Computed values

compound & symmetry & system & method & result \\
\hline
orthorhombic Ga₃BP₄ & Amm2 & - & SCAN+rVV10 & mean atomic volume 17.8 Å³ per atom \\
cubic ReNiSn & P-43m & - & r²SCAN & theoretical density 11.99 g/cm3; average nearest-neighbor distance ⟨dNN⟩ 2.522 angstrom; lattice parameter along the a axis 5.862 angstrom \\
tetragonal MgAg₂Zn & P4/mmm & using the MgAg₂Sn cell parameters & HSE06 & computed E_gap 0.00 eV \\
full-Heusler ZrCo2Ga & Fm-3m & - & r²SCAN & net magnetic moment μ 0.26 μ_B/atom \\